Simulation summary

Q: What does r²SCAN ΔSCF on r²SCAN+rVV10 geometries give for a surface Mo atom (bonded to 10 Mo, and to 2 C of the adsorbate; 0.1 Å above the adsorbate-free surface's top heavy atom) beside reacted PhSH (split into C6H5S (on Mo) and H (on Mo)) on bare Mo(110) (coverage 0.89 per nm²) (remark: its lab check passed, but had no case like this; other products may be lower)?
A: The core-level Mo 3d5/2 binding energy (from the Fermi level, calibrated to one measured line) is 227.82 eV, the core-level Mo 3d5/2 binding-energy shift (relative to the substrate's own line) is -0.08 eV, the initial-state part of the Mo 3d5/2 shift (relative to the substrate's own line) is 0.02 eV and the final-state (screening) part of the Mo 3d5/2 shift (relative to the substrate's own line) is -0.10 eV.